DFT results

wurtzite GaN containing 33.3 at.% scandium relative to total cations, zero external stress, random alloy modelled by one Ga32Sc16N48 SQS | r2SCAN+rVV10 | volume per cation 24.46 Å³ | lattice constant ratio (c/a) 1.573 | average internal structural parameter u 0.3864
polar Pca2₁ phase of Hf0.5Zr0.5O2 with 6.25 cat.% Ga and F on 3.12% of anion sites, zero external stress, random alloy modelled by one Hf15Zr15Ga2O62F2 SQS | r2SCAN+rVV10 | volume per cation 33.44 Å³ | avg. polar displacement of anions vs. ideal fluorite lattice sites 0.258 Å
layered hexagonal (held flat) ZnO with uncompensated vacancies on 2.08% of the O sites, stress-free, Zn48O47 cell | r2SCAN+rVV10 | volume per cation 22.29 Å³ | lattice constant ratio (c/a) 1.310
Al0.67Sc0.33N, layered hexagonal, buckling suppressed by constraint, Ti dopant on 18.8% and compensating V_cation on 6.25% of cation sites, zero external stress, random alloy modelled by one Al20Sc16Ti9N48 SQS | r2SCAN+rVV10 | volume per cation 22.49 Å³ | lattice constant ratio (c/a) 1.243
wurtzite GaN with B on 8.33% of the cation sites, (0001) film at +3% biaxial strain, one quasi-random Ga44B4N48 cell | r2SCAN+rVV10 | volume per cation 22.52 Å³ | lattice constant ratio (c/a) 1.559 | average internal structural parameter u 0.3832 | (σ_xx + σ_yy)/2 with z along the plane normal, tensile positive 12.6 GPa
wurtzite GaN with Mg on 16.7% of the cation sites and Si on 16.7% of the cation sites, stress-free, one quasi-random Ga32Mg8Si8N48 cell | r2SCAN+rVV10 | volume per cation 22.22 Å³ | lattice constant ratio (c/a) 1.619 | average internal structural parameter u 0.3781
(Mg, Ti) co-doped layered hexagonal AlN with 25% Mg and 25% Ti on the cation sites, layers held flat, zero external stress, random alloy modelled by one Al24Mg12Ti12N48 SQS | r2SCAN+rVV10 | volume per cation 21.13 Å³ | lattice constant ratio (c/a) 1.235
gadolinium-doped tetragonal Hf0.5Zr0.5O2 (space group P42/nmc) with Gd on 6.25% of its cation sites and compensating vacancies on 1.56% of its O sites, in-plane lattice fixed to the polar phase's (111) plane at 0% biaxial strain, most stable orientation of this phase, one Hf15Zr15Gd2O63 special quasirandom structure | r2SCAN+rVV10 (remark: the tetragonal cell is distorted, and is tetragonal only on average) | volume per cation 33.75 Å³ | (σ_xx + σ_yy)/2 with z along the plane normal, tensile positive 0.6 GPa
vacancy-compensated Sc-doped Pca2₁ ZrO2, Sc on 6.25% of cation sites and vacancies on 1.56% of O sites, (001) film, ε_xx = ε_yy = -1%, single SQS cell (Zr30Sc2O63) | r2SCAN+rVV10 | volume per cation 33.44 Å³ | avg. polar displacement of anions vs. ideal fluorite lattice sites 0.279 Å | (σ_xx + σ_yy)/2 with z along the plane normal, tensile positive -4.6 GPa
polar orthorhombic (Pca21) ZrO2 with Ca on 3.12% of the cation sites and compensating vacancies on 1.56% of the O sites, clamped to the polar phase's (111) plane at +1% biaxial strain, in its own lowest orientation, one quasi-random Zr31CaO63 cell | r2SCAN+rVV10 | volume per cation 34.45 Å³ | (σ_xx + σ_yy)/2 with z along the plane normal, tensile positive 3.3 GPa
wurtzite Al0.75Sc0.25N containing 2.08 at.% indium relative to total cations, σ = 0, Al35Sc12InN48 SQS (one configuration), lowest path found for P reversal of 48 f.u., no constraint on the path | r2SCAN+rVV10 | transition-state cell volume normalized per cation site 22.89 Å³ | c/a ratio at the saddle point 1.538 | computed E_g (at the transition state) 3.36 eV
Ge-doped polar orthorhombic (Pca2_1) ZrO2 with Ge on 6.25% of the cation sites and uncompensated vacancies on 3.12% of the O sites, σ = 0, Zr30Ge2O62 SQS (one configuration), homogeneous P reversal through Pbcm, O anions traversing the metal planes | r2SCAN+rVV10 | transition-state cell volume normalized per cation site 33.37 Å³ | computed E_g (at the transition state) 2.97 eV
tetragonal (P42/nmc) Hf0.5Zr0.5O2 with Ca on 3.12% of the cation sites and compensating vacancies on 1.56% of the O sites, clamped to the polar phase's (111) plane at -1% biaxial strain, in its own lowest orientation, one quasi-random Zr16Hf15CaO63 cell | r2SCAN+rVV10 (remark: the tetragonal cell is distorted, and is tetragonal only on average) | volume per cation 33.47 Å³ | (σ_xx + σ_yy)/2 with z along the plane normal, tensile positive -0.6 GPa
wurtzite GaN with Lu on 8.33% of the cation sites, (0001) film at -1% biaxial strain, one quasi-random Ga44Lu4N48 cell, uniform polarization reversal through the layered hexagonal structure | r2SCAN+rVV10 | transition-state cell volume normalized per cation site 22.98 Å³ | c/a ratio at the saddle point 1.637 | computed E_g (at the transition state) 2.43 eV
Lu-doped layered hexagonal GaN (4.17% of cation sites, layers held flat), zero external stress, random alloy modelled by one Ga46Lu2N48 SQS | r2SCAN+rVV10 | volume per cation 22.51 Å³ | lattice constant ratio (c/a) 1.411
ZrO2 in the polar orthorhombic Pca2_1 structure with Gd replacing 6.25% and Ga replacing 6.25% of the cations, charge-balanced by vacancies on 3.12% of the O sites, zero external stress, random alloy modelled by one Zr28Gd2Ga2O62 SQS | r2SCAN+rVV10 | volume per cation 34.22 Å³ | avg. polar displacement of anions vs. ideal fluorite lattice sites 0.240 Å
wurtzite Ga0.75Sc0.25N containing 12.5 at.% lanthanum relative to total cations, zero external stress, random alloy modelled by one Ga30Sc12La6N48 SQS | r2SCAN+rVV10 | volume per cation 26.07 Å³ | lattice constant ratio (c/a) 1.559 | average internal structural parameter u 0.3897
wurtzite AlN containing 16.7 at.% lutetium relative to total cations, (0001) film, ε_xx = ε_yy = -2%, single SQS cell (Al40Lu8N48) | r2SCAN+rVV10 | volume per cation 21.94 Å³ | lattice constant ratio (c/a) 1.632 | average internal structural parameter u 0.3792 | (σ_xx + σ_yy)/2 with z along the plane normal, tensile positive -8.0 GPa
polar orthorhombic (Pca21) Hf0.5Zr0.5O2 with La on 6.25% of the cation sites, Si on 3.12% of the cation sites and compensating vacancies on 1.56% of the O sites, stress-free, one quasi-random Zr15Hf14La2SiO63 cell, uniform polarization reversal with the polar and spacer layers swapping roles | r2SCAN+rVV10 (remark: includes an atom's hop to another site) | transition-state cell volume normalized per cation site 34.15 Å³ | computed E_g (at the transition state) 4.30 eV
wurtzite GaN containing 8.33 at.% yttrium relative to total cations, (0001) film, ε_xx = ε_yy = 0%, single SQS cell (Ga44Y4N48) | r2SCAN+rVV10 | volume per cation 23.56 Å³ | lattice constant ratio (c/a) 1.612 | average internal structural parameter u 0.3794 | (σ_xx + σ_yy)/2 with z along the plane normal, tensile positive 0.0 GPa
(Zn, Zr) co-doped layered hexagonal AlN with 8.33% Zn and 8.33% Zr on the cation sites, layers held flat, zero external stress, random alloy modelled by one Al40Zn4Zr4N48 SQS | r2SCAN+rVV10 | volume per cation 20.57 Å³ | lattice constant ratio (c/a) 1.279
Ca/Si co-substituted wurtzite AlN with cation-site fractions of 8.33% Ca and 8.33% Si, (0001) film, equibiaxial strain -1%, one SQS realization (Al40Ca4Si4N48), lowest unconstrained path found for polarization switching in 48 f.u. | r2SCAN+rVV10 | transition-state cell volume normalized per cation site 21.51 Å³ | c/a ratio at the saddle point 1.653 | computed E_g (at the transition state) 3.41 eV
wurtzite AlN containing 16.7 at.% lanthanum relative to total cations, σ = 0, Al40La8N48 SQS (one configuration), lowest path found for P reversal of 48 f.u., no constraint on the path | r2SCAN+rVV10 | transition-state cell volume normalized per cation site 24.09 Å³ | c/a ratio at the saddle point 1.618 | computed E_g (at the transition state) 2.62 eV
AlN, layered hexagonal, buckling suppressed by constraint, Hf dopant on 18.8% and compensating V_cation on 6.25% of cation sites, zero external stress, random alloy modelled by one Al36Hf9N48 SQS | r2SCAN+rVV10 | volume per cation 21.12 Å³ | lattice constant ratio (c/a) 1.267
vacancy-compensated Sr-doped Pca2₁ ZrO2, Sr on 3.12% of cation sites and vacancies on 1.56% of O sites, (001) film, ε_xx = ε_yy = -3%, single SQS cell (Zr31SrO63) | r2SCAN+rVV10 | volume per cation 32.81 Å³ | avg. polar displacement of anions vs. ideal fluorite lattice sites 0.310 Å | (σ_xx + σ_yy)/2 with z along the plane normal, tensile positive -14.1 GPa
Al0.75Sc0.25N:Be,O (rock salt, Be cation fraction 4.17%, O anion fraction 4.17%), zero external stress, random alloy modelled by one Al34Sc12Be2N46O2 SQS | r2SCAN+rVV10 | volume per cation 18.11 Å³
wurtzite Ga0.75Sc0.25N containing 16.7 at.% boron relative to total cations, unstressed, one Ga28Sc12B8N48 SQS, uniform polarity inversion across the flat-layer hexagonal state | r2SCAN+rVV10 | transition-state cell volume normalized per cation site 22.46 Å³ | c/a ratio at the saddle point 1.490 | computed E_g (at the transition state) 2.20 eV
lutetium-doped tetragonal Hf0.5Zr0.5O2 (space group P42/nmc) with Lu on 6.25% of its cation sites and compensating vacancies on 1.56% of its O sites, in-plane lattice fixed to the polar phase's (001) plane at +2% biaxial strain, most stable orientation of this phase, one Hf15Zr15Lu2O63 special quasirandom structure | r2SCAN+rVV10 (remark: the tetragonal cell is distorted, and is tetragonal only on average) | volume per cation 35.10 Å³ | (σ_xx + σ_yy)/2 with z along the plane normal, tensile positive 0.0 GPa
wurtzite GaN with Y on 4.17% of the cation sites, stress-free, one quasi-random Ga46Y2N48 cell | r2SCAN+rVV10 | volume per cation 23.09 Å³ | lattice constant ratio (c/a) 1.623 | average internal structural parameter u 0.3776
vacancy-compensated Ba-doped Pca2₁ Hf0.5Zr0.5O2, Ba on 3.12% of cation sites and vacancies on 1.56% of O sites, (001) film, ε_xx = ε_yy = +1%, single SQS cell (Zr16Hf15BaO63) | r2SCAN+rVV10 | volume per cation 34.31 Å³ | avg. polar displacement of anions vs. ideal fluorite lattice sites 0.279 Å | (σ_xx + σ_yy)/2 with z along the plane normal, tensile positive 4.2 GPa
wurtzite Al0.75Sc0.25N containing 2.08 at.% gadolinium relative to total cations, zero external stress, random alloy modelled by one Al35Sc12GdN48 SQS | r2SCAN+rVV10 | volume per cation 22.72 Å³ | lattice constant ratio (c/a) 1.553 | average internal structural parameter u 0.3909
Ca/Si co-substituted wurtzite Al0.75Sc0.25N with cation-site fractions of 4.17% Ca and 4.17% Si, zero external stress, random alloy modelled by one Al32Sc12Si2Ca2N48 SQS | r2SCAN+rVV10 | volume per cation 22.80 Å³ | lattice constant ratio (c/a) 1.549 | average internal structural parameter u 0.3918